Calculated properties

Crystal  Space group  Method  Density of states within about 0.2 eV of the Fermi level [states/eV per atom]  Mean Fermi velocity [10⁵ m/s]  Shear modulus (Hill average) [GPa]  Young's modulus (Hill average) [GPa]  Poisson's ratio (Hill average)  Longitudinal speed of sound in a polycrystal [km/s]
PdTa₂  #69  HSE  0.682  5.093  58.26  160.1  0.374  4.321